DFT results

Within HSE06 on r²SCAN+rVV10 geometries, a Pca2_1 Hf$_{0.5}$Zr$_{0.5}$O$_2$ (100) slab in vacuum (8 cation layers) (c as the polar axis, Hf and Zr alternating plane by plane, 2 O removed from each face of the 26 Å² slab cell with 2 F added for each one) (remark: not checked against measurements; the k-mesh can miss a band edge) is found to have an electron affinity (from the bulk band edge, polarization's positive face) of 4.55 eV and an electron affinity (from the bulk band edge, polarization's negative face) of 4.78 eV.

Within r²SCAN+rVV10, a free-standing (100) slab of antipolar orthorhombic (Pbca) ZrO$_2$ with 6 cation layers (indices referred to a 10.1 × 5.3 × 5.1 Å cell, 2 O adsorbed as peroxide per 27 Å² surface cell on each side) (remark: not checked against measurements; the k-mesh can miss a band edge) is found to have an electron affinity (from the bulk band edge, mean of both faces) of 5.08 eV.